Formula	Symmetry	Case	Method	Remark	Density of states within about 0.4 eV of the Fermi level [states/eV per atom]
O4 Ti1 W1	#18	-	PBEsol	-	0.574
Ag3 Ba5	#69	neutral vacancy on the Ag sublattice (site 1 of 3), 32 atoms per supercell	PBEsol	-	1.030
Al	P4132	Zn substituting for Al (site 1 of 2), 1 in 40	r2SCAN-L	doubtful	0.389
Mg3 Pd4 Y1	#123	Sc substituting for Y, 1 of 4 replaced	PBEsol	-	0.402